Simulation summary

- Ga12Mo in Im-3, no. 204: PET-OMat-S (machine-learned potential) atomic volume 17.6 A^3/atom
- 1T-silicon ditelluride in P-3m1, no. 164, +2.4% uniaxial strain along [1-100]: HSE06+D3(BJ) (remark: doubtful: the k-mesh, or the interpolation on it, may be too coarse) density of states N(E) averaged over approximately E_F ± 0.2 eV 0.309 states/eV per atom
- V5W2 in R-3m, no. 166: HISS calculated band gap 0.00 eV
- K2NaUBr6 in Fm-3m: HSE06 hybrid DFT calculated band gap 2.22 eV
- Ag3AuZn in C2/c, no. 15: r2SCAN meta-GGA mass density 11.65 g/cm^3, nearest-neighbor distance averaged over all atoms 2.815 Å, unit-cell edge length a 5.018 Å, unit-cell edge length b 14.25 Å, lattice parameter c 5.028 Å, angle between the a and c axes of the conventional cell 111.6 °
- F6MgV in I4/mmm, no. 139: MVS maximum local spin moment 1.000 μ_B
- Ba4BiO6 in R-3c, no. 167, +1.2% biaxial strain in the (10-10) plane: optPBE-vdW density of states N(E) averaged over approximately E_F ± 0.4 eV 0.236 states/eV per atom
- Mo2RuTaW2 in I4/mmm, no. 139: GGA-PBEsol atomic volume 15.5 A^3/atom
- CoO2S2Sr2Zn in P3m1, no. 156: r2SCAN meta-GGA atomic volume 18.9 A^3/atom
- GaIn3P3Sb in Cm, no. 8, +3% uniaxial strain along [010]: r2SCAN meta-GGA (remark: doubtful: the gap is so narrow that the bands may be crossed or inverted) calculated direct band gap 0.130 eV
- MgMnRhPt in F-43m: HSEsol calculated band gap 0.00 eV
- F6MoNi in R-3, no. 148, +2.4% uniaxial strain along [0001], other dimensions held: HSE06 hybrid DFT calculated band gap 2.33 eV